Calculated properties

formula, case, functional, remark, WF shift vs. uncoated substrate [eV]
bare Ni(111) substrate, "ordered monolayer of the phosphonic acid C18H39O3P (R-PO(OH)2 → RPO3H* + ½ H2, R = octadecyl), Γ = 3.85 molecules nm⁻², 1/cell", rev-vdW-DF2, this kind of calculation missed its lab check; such changes were mostly too negative, -1.16
pristine (110) face of NiAl, "ordered monolayer of the sulfonic acid C18H38O3S (R-SO3H → RSO3* + ½ H2, R = octadecyl), Γ = 3.46 molecules nm⁻², 2/cell", optB88-vdW on rev-vdW-DF2 geometries, this kind of calculation missed its lab check; such changes were mostly too negative; noisy by about 0.05 eV, -0.64